First-principles data

- CsCl-type LaIn, (111) facet, La-terminated, with In beneath: r2SCAN work function 2.50 eV
- SrRu<sub>2</sub>Zn<sub>2</sub>B [P4/mmm], (101) facet, terminated by half a layer of RuB, with Zn beneath: r2SCAN work function 3.98 eV
- Sc<sub>5</sub>Bi<sub>4</sub>Te [I4/m], (310) facet, Sc<sub>5</sub>Bi<sub>4</sub>Te-terminated, with Sc<sub>5</sub>Bi<sub>4</sub>Te beneath: r²SCAN+rVV10 work function 3.87 eV
- BaSr2Ga4 [Immm], (011) surface, ending in Sr over Ga: r2SCAN work function 2.78 eV
- La<sub>2</sub>Ag<sub>3</sub>InGa<sub>4</sub> [P-4m2], (001) facet, terminated by half a layer of La, with Ag beneath: r2SCAN work function 2.50 eV
- Ti4InN [Cmcm], (021) surface, ending in Ti over TiN, Ti and TiN: r2SCAN work function 3.47 eV
- SrAuSi<sub>3</sub> [I4mm], (101) facet, Si-terminated, with Au beneath: r2SCAN work function 4.85 eV
- Sc2RuZn3 [R-3m], (10-11) surface, ending in half a plane of Sc over RuZn2: r2SCAN work function 3.21 eV